Simulation summary

Compound & Symmetry & System & Method & Remark & Result & measured \\
\hline
In$_{3}$CuO & P4/mbm & - & r2SCAN & - & reflectance at 589 nm 67.86 %; real refractive index (589 nm) 2.083; extinction coefficient k at 589 nm 4.052; real refractive index (193 nm) 0.855; extinction coefficient k at 193 nm 1.667 & - \\
MgHg$_{3}$S$_{2}$Se$_{2}$ & R3m & - & MS-B86bl & - & reflectance at 589 nm 25.75 %; real refractive index (589 nm) 2.897; extinction coefficient k at 589 nm 0.649; real refractive index (193 nm) 2.314; extinction coefficient k at 193 nm 1.549 & - \\
Al2NP & R3m & +0.8% biaxial strain in the (10-10) plane & r2SCAN+D3(BJ) & - & reflectance at 589 nm 22.63 %; real refractive index (589 nm) 2.812; extinction coefficient k at 589 nm 0.078; real refractive index (193 nm) 2.487; extinction coefficient k at 193 nm 2.513 & - \\
V2CrC2 & Cmc21 & - & r2SCAN & doubtful: two programs disagree under PBEsol & reflectance at 589 nm 58.09 %; extinction coefficient k at 589 nm 3.619 & - \\
Pd$_{2}$In$_{3}$ & P-3m1 & -2.4% biaxial strain in the (0001) plane & PBEsol & - & reflectance at 589 nm 59.29 %; real refractive index (589 nm) 2.600; extinction coefficient k at 589 nm 3.548; real refractive index (193 nm) 1.240; extinction coefficient k at 193 nm 1.857 & - \\
CrBO$_{4}$ & I-4 & - & PBEsol & - & reflectance at 589 nm 15.45 %; real refractive index (589 nm) 2.200; extinction coefficient k at 589 nm 0.411; real refractive index (193 nm) 1.138; extinction coefficient k at 193 nm 0.941 & - \\
MoW2Al6 & C222 & - & PBEsol & - & reflectance at 589 nm 44.92 %; real refractive index (589 nm) 2.166; real refractive index (193 nm) 1.964; extinction coefficient k at 193 nm 3.250 & - \\
Ga$_{2}$Al$_{3}$InN$_{6}$ & P1 & - & HSE06+BSE & - & reflectance at 589 nm 16.42 %; real refractive index (589 nm) 2.362 & - \\
GaIn3P2Sb2 & Pm & - & r2SCAN+rVV10 & - & reflectance at 589 nm 37.80 %; real refractive index (589 nm) 4.071; extinction coefficient k at 589 nm 0.684; real refractive index (193 nm) 1.040; extinction coefficient k at 193 nm 2.374 & - \\
CuAu-ordered CuInS$_{2}$ & P-4m2 & +0.5% uniaxial strain along [110] & PBEsol & - & reflectance at 589 nm 26.31 %; real refractive index (589 nm) 2.837; extinction coefficient k at 589 nm 0.823; real refractive index (193 nm) 1.809; extinction coefficient k at 193 nm 1.774 & unstrained CuInS2 (chalcopyrite, I-42d): refractive index 2.6 \\
WSi2 & Pnma & - & LAK & - & reflectance at 589 nm 42.19 %; real refractive index (589 nm) 4.531; extinction coefficient k at 589 nm 0.871; real refractive index (193 nm) 3.095; extinction coefficient k at 193 nm 3.519 & WSi2 (C11b, I4/mmm): refractive index 3.369 (single crystal, at 400 nm, along c, reflectivity and ellipsometry) \\
NbV$_{7}$C$_{8}$ & P3m1 & - & r2SCAN & - & reflectance at 589 nm 37.65 %; real refractive index (589 nm) 2.800; extinction coefficient k at 589 nm 1.877; real refractive index (193 nm) 2.221; extinction coefficient k at 193 nm 2.723 & - \\
Al2GaN2As & I4mm & - & rMS-RPBEl & doubtful: the result may have an error that comes from the set-up or the analysis & reflectance at 589 nm 17.34 %; real refractive index (589 nm) 1.866; extinction coefficient k at 589 nm 0.903 & - \\